| Compound | Space group | Functional | Electronic density of states near the Fermi level (within about 0.2 eV) [states/eV per atom] | G$_{VRH}$ [GPa] | Young's modulus (Voigt–Reuss–Hill average) [GPa] | Elastic stiffness constant C$_{11}$ [GPa] | Elastic stiffness constant C$_{12}$ [GPa] | Elastic stiffness constant C$_{13}$ [GPa] |
|---|---|---|---|---|---|---|---|---|
| Ca$_2$Pd$_3$Al | R$\bar{3}$m, No. 166 | HSE06 | 0.349 | 33.91 | 89.93 | 146.3 | 47.81 | 56.32 |